Computed values

- α-cristobalite SiO2(101) with 4.9 single silanols per nm², reaction O-H* + SiMe3Cl + NH3 → O-SiMe3* + NH3·HCl (first ligand exchange), 1.63 nm² cell: ωB97M-V//r2SCAN+rVV10 (remark: not checked against measurements) E_ads of both co-adsorbed molecules before reaction (negative if bound) -1.20 eV, reaction energy excluding product desorption (separated reactants to adsorbed products) -1.66 eV